aluminium nitride (Fm3̄m, #225) by r2SCAN => isotropic average of the lattice thermal conductivity tensor at room temperature 80.19 W/m-K, κ_l,avg (300 K, no isotope scattering) 80.25 W/m-K [measured: AlN (P63mc): thermal conductivity 180 W/(m K) (ceramic, sintered)]
germanium carbide (R3̄m, #166), (0001) plane strained biaxially by -1% by PET-OMat-S (machine-learned potential) => isotropic average of the lattice thermal conductivity tensor at room temperature 157.2 W/m-K, κ_L perpendicular to c at room temperature 174.1 W/m-K, lattice thermal conductivity κ_L along c at room temperature 123.3 W/m-K, κ_l,avg (300 K, no isotope scattering) 254.5 W/m-K
Cd₃Mg₃S₄Te₂ (P3m1, #156) by PBEsol (remark: doubtful) => isotropic average of the lattice thermal conductivity tensor at room temperature 4.656 W/m-K, lattice thermal conductivity κ_L along c at room temperature 3.094 W/m-K, κ_l,avg (300 K, no isotope scattering) 4.777 W/m-K
SiSeS (I212121) by PET-OMAD-S+D3(BJ) (machine-learned potential) (remark: doubtful: it relaxed to a cell whose proportions differ from the given one's by over 8%) => isotropic average of the lattice thermal conductivity tensor at room temperature 4.931 W/m-K, κ_l,avg (300 K, no isotope scattering) 5.080 W/m-K
beta-gallia (C2/m, #12), at a pressure of 5 GPa by PET-OMat-S (machine-learned potential) => isotropic average of the lattice thermal conductivity tensor at room temperature 16.51 W/m-K, κ_l,avg (300 K, no isotope scattering) 16.69 W/m-K [measured: Ga2O3 (β, C2/m) at ambient pressure: thermal conductivity 21 W/(m K)]
CdHgS2 (P-4m2), 3 + 3 superlattice by PET-MAD-S 1.6 (machine-learned potential) => isotropic average of the lattice thermal conductivity tensor at room temperature 0.953 W/m-K, κ_L perpendicular to c at room temperature 1.123 W/m-K, lattice thermal conductivity κ_L along c at room temperature 0.611 W/m-K, κ_l,avg (300 K, no isotope scattering) 0.963 W/m-K
S₂TeZn₃ (I4̄m2, #119), uniaxial [001] strain of -1.5% by r2SCAN => isotropic average of the lattice thermal conductivity tensor at room temperature 12.14 W/m-K, κ_L perpendicular to c at room temperature 13.92 W/m-K, κ_l,avg (300 K, no isotope scattering) 12.79 W/m-K
molybdenum dinitride (P6₃/mmc, #194), uniaxial [112̄0] strain of -1.2% by PET-OMAD-S (machine-learned potential) => isotropic average of the lattice thermal conductivity tensor at room temperature 100.2 W/m-K, κ_L perpendicular to c at room temperature 93.61 W/m-K, lattice thermal conductivity κ_L along c at room temperature 113.4 W/m-K, κ_l,avg (300 K, no isotope scattering) 138.8 W/m-K